Calculated properties

[vdW-DF3-opt1] In2CuAg2 (I4mm): D(E) averaged from about 0.2 eV below to about 0.2 eV above E_F = 0.292 states/eV per atom